DFT results

[ωB97M-V//PBE0-D3(BJ)] gas-phase reaction Ti(OMe)3(OSiMe3) → Ti(OMe)3 + OSiMe3 (remark: not checked against measurements; unsure, as CCSD(T) disagrees): DH_298 (bond dissociation enthalpy) = 453.4 kJ mol⁻¹, ΔG (298 K, 1 bar) = 391 kJ mol⁻¹, ΔG (500 K, 1 bar) = 345 kJ mol⁻¹, ΔG (700 K, 1 bar) = 300 kJ mol⁻¹
[rev-vdW-DF2] Sb-doped stepped Ru(10-15) (one dopant atom on the Ru site 3.9 Å below the surface) (remark: this method missed its lab check on pure metals): substitution energy E_sub with SbH3 gas minus 3/2 H2 as the Sb reservoir and solid Ru as the Ru reservoir = -0.56 eV
[HISS] H_i point defect near the interface of a-Al2O3 on a-In3GaZn2O8, 3.3 Å into the amorphous In3GaZn2O8 from interface 2, bonded to 1 O at charge +1, bonded to 1 In + 1 Zn at charge -1, Fermi level at the VBM of amorphous In3GaZn2O8, against H2 molecules (remark: one site in one model; not checked against measurements): formation energy for a defect charge of +1 = -3.22 eV, formation energy for a defect charge of -1 = 3.26 eV
[harmonic transition-state theory on rev-vdW-DF2] Ti(NH2)I4* → Ti(HI)(NH)I3* on N/Ti-terminated TiN(100) (remark: this method missed its lab check on barriers; further bonds break past the saddle): log10 of the forward rate constant in s⁻¹ at 200 °C = 2.0, log10 of the forward rate constant in s⁻¹ at 300 °C = 3.9, log10 of the forward rate constant in s⁻¹ at 400 °C = 5.3, 300 °C reverse rate constant, log10(k/s⁻¹) = 10.6